Computed values

compound & space group & system & functional & remark & result \\
\hline
isolated neutral Zn–In atom pair & - & lowest electronic state found, classical scattering by the repulsive part of the potential, by centre-of-mass energy & scalar-relativistic Hartree-Fock & not checked against measurements & momentum-transfer cross section (at 100 eV) 4.45 Å²; momentum-transfer cross section (at 300 eV) 2.86 Å²; momentum-transfer cross section (at 1000 eV) 1.54 Å²; momentum-transfer cross section (at 3000 eV) 0.817 Å² \\
clean tungsten (110) surface & - & bis(tert-butylimido)bis(dimethylamido)molybdenum adsorbed on a full inhibitor layer of butanal (bound by butanal → C4H7O* + ½ H2; 4.0 per nm²), less one molecule per cell,, 1.48 nm² cell & optB88-vdW//r2SCAN+rVV10 & not checked against measurements & molecular adsorption energy (negative if bound) -1.27 eV \\
tetragonal (P42/nmc) ZrO₂ co-doped with 6.25 at.% La and 3.12 at.% Mo (cation basis) & - & stress-free, one quasi-random Zr29La2MoO64 cell & r²SCAN & not checked against measurements & shortest edge of the pseudocubic cell 5.129 Å; middle edge of the pseudocubic cell 5.154 Å; longest edge of the pseudocubic cell 5.244 Å \\
lone Mn atom on a substrate-free h-BN monolayer having a single vacancy at an N site & - & - & HSE06+rVV10 on r2SCAN+rVV10 geometries & not checked against measurements; the top is a crossing of two electronic states; assumes that the spin changes freely & barrier to pass through the sheet from where it lands (from above) 2.88 eV; barrier to pass through the sheet from where it lands (from below) 2.88 eV \\
perovskite phase of LaAlO₃ & - & (110) film at 0% biaxial strain, space group C2/c & GGA-PBEsol & not checked against measurements; its symmetry isn't settled & strain energy relative to the stress-free cell 0.2 meV per formula unit; mean in-plane stress (positive if tensile) -0.4 GPa \\
Rh(EtCp)(cod) adsorbed on Rh(211) & - & cod: 1,5-cyclooctadiene & r2SCAN+rVV10//rev-vdW-DF2 & the same calculation in rev-vdW-DF2 missed its lab check on binding energies; some starts fell apart, so it may be short-lived; the slab's lower magnetic state isn't used & harmonic free energy of adsorption at 10 Pa (200 °C) -2.53 eV; harmonic free energy of adsorption at 10 Pa (300 °C) -2.23 eV; harmonic free energy of adsorption at 10 Pa (400 °C) -1.92 eV \\
thermal ALD of Al3Sc on Al/Sc-terminated Al3Sc(111) from ScCp3, then AlH3(N(CH3)3) & - & doses: 10 Pa for 2 s then 100 Pa for 10 s, with 5 s purges & a mean-field microkinetic model on r2SCAN+rVV10//rev-vdW-DF2 (worse than guessing on published processes) & this model missed its lab check; the precursor already loosens a ligand as it lands; the model has no sink for the precursor's carbon, so any that stays limits growth; saturation is unsure, as dense layers rebuild the surface; the cycles deposit an excess of the co-reactant's metal, with solid AlN favoured; the co-reactant alone keeps depositing its own metal & net Al growth per cycle (400 °C) 26000 atoms/nm²; net Sc growth per cycle (400 °C) 0.12 atoms/nm² \\
the aqueous cleavage of the Ge-H bond of GeH(GeH3)2-H (a cluster model of germanium) by OH⁻ & - & 6 further explicit waters, etchant at 1 mol/L, an alternative to the lowest path found, direct path with no adduct & ωB97M-V/SMD//B3LYP-D4 & this method missed its lab check; ωB97M-V's barriers for Ge and SiGe are far above those from measured etch rates & Gibbs energy barrier at 25 °C (largest rise from the reactants or any minimum reached first) 130.0 kJ/mol \\
AlMe2(OiPr) adsorbed on hydroxylated monoclinic HfO2(-111), with 2.3 terminal OH and 2.3 bridging OH per nm² & - & coverage 0.76 per nm², intact & r2SCAN+rVV10 & - & shortest bond from adsorbate C to surface Hf 2.55 Å; shortest bond from adsorbate H to surface Hf 2.29 Å; shortest bond from adsorbate O to surface Hf 2.15 Å; shortest bond from adsorbate Al to surface O 1.88 Å; largest change in Al-O bond length on adsorption 0.182 Å; largest change in Al-C bond length on adsorption 0.130 Å \\
Ir & Fm-3m & in shear on (111) along [1-10], other stresses relaxed & r²SCAN & - & strain normal to the plane (at 1.4% shear strain) 0.0 %; strain normal to the plane (at 3.5% shear strain) 0.1 %; strain normal to the plane (at 7% shear strain) 0.4 %; strain normal to the plane (at 10.5% shear strain) 0.9 % \\
gas-phase dissociative electron attachment e⁻ + ZnEt(iBu) → Zn(iBu)⁻ + C2H5 & - & - & r2SCAN-D4//ωB97X-D3(BJ) & not checked against measurements & thermochemical threshold energy at 0 K 1.90 eV \\
ZnS & F-43m & intrinsic-type stacking fault on the (111) plane, with 10×10²⁰ free electrons per cm³ & LDA on r2SCAN geometries & not checked against measurements & fault energy 24.7 mJ/m² \\